DFT results

crystal	case	functional	remark	log10 uptake-rate ratio, Cu(111) vs. F-terminated Si3N4, at 150 °C
bare copper (111) vs. F- and NH-terminated amorphous Si3N4 (4.3 F and 4.3 NH per nm²)	initial uptake of tetrakis(tert-butoxo)hafnium with no inhibitor, at 10 Pa precursor	transition-state theory on optB88-vdW//r2SCAN+rVV10 (no better than guessing on published processes)	r2SCAN+rVV10 missed its lab check on sticking probabilities; first steps on ideal surfaces, not a film's selectivity; one patch of a glass that a learned potential made; the slab has a lower form; this approach missed its lab check on selectivity	-0.4